DFT results

formula & case & functional & remark & shortest adsorbate-to-substrate Nb–Si bond distance [Å] & shortest adsorbate-to-substrate F–Si bond distance [Å] & longest Nb-F bond length in the adsorbate [Å] \\
\hline
NbF$_{5}$ adsorbed on silicon-terminated NbSi$_{2}$(10$\bar{1}$2) after deposition of 13.7 at./nm² of silicon & 1.53 nm² of surface per periodic cell & rev-vdW-DF2 & a ligand has nearly left the adsorbed molecule; the layer has a lower arrangement that the search missed & 2.75 & 1.74 & 2.38 \\